Compound & Symmetry & System & Method & Remark & Result \\
\hline
a-InGaZnO (In:Ga:Zn = 4:1:1) & - & O atom (bonded to 1 In, 1 Ga and 1 Zn; 3.79 Å from the defect) at interstitial H (charge -1; as a hydroxyl; nearest metals Ga at 2.4 Å, In at 2.7 Å, In at 2.7 Å, In at 2.9 Å and In at 3.1 Å) & r²SCAN & not checked against measurements; a learned potential made the glass; metals trap two of the electrons, and in HSE06 such forms are almost never as stable as charge +1; includes a lasting rearrangement of the glass; without the cell's charged background, about 0.2 eV higher per unit of positive charge; with the core hole its sign may differ & initial-state O 1s binding energy relative to the average for oxygen in the defect-free film 0.48 eV; initial-state O 1s core-level shift (CLS) from the same atom's binding energy in the pristine structure 0.31 eV \\
4H-SiC & P63mc & B on C's site next to Mg on Si's site, 4H polytype, charge 0, spin 1/2, on the hexagonal site of Si and the quasi-cubic site of C, about C1 symmetry, nucleus: C with 4 Si at 1.88 to 1.89 Å, 2.9 Å from the atom with the most spin & r²SCAN on HSE06 geometries & this charge is never the stable one; in a test radical the isotropic part was over 25% off the all-electron value & ¹³C isotropic hyperfine parameter a$_{iso}$ 14.0 MHz; dipolar part of the ¹³C hyperfine interaction, (A∥ − A$_{iso}$)/2 6.44 MHz \\
elementary step CH$_3$CH(CH$_3$)OH* → CH$_3$CH(CH$_2$)OH* + H* on CH$_2$CHCH$_2$-covered Ru(0001) with 2.9 preadsorbed CH$_2$CHCH$_2$ per nm² & - & 1.02 nm² surface supercell & harmonic transition-state theory on rev-vdW-DF2 & this method missed its lab check on clean surfaces' barriers; may be too fast, as any rise to the separated fragments isn't counted & log₁₀ of the forward rate constant k$_f$ (s⁻¹) at 200 °C 4.6; log₁₀ of the forward rate constant k$_f$ (s⁻¹) at 300 °C 5.9; log₁₀ of the forward rate constant k$_f$ (s⁻¹) at 400 °C 6.8 \\
Cu$_3$Sn & Pmmn & Strukturbericht D0_a, b < c < a setting, shearing along [100] on (010), other stresses held at zero & r²SCAN & - & τ$_{true}$(γ = 19.2%) 5.71 GPa; τ$_{true}$(γ = 21%) 5.42 GPa \\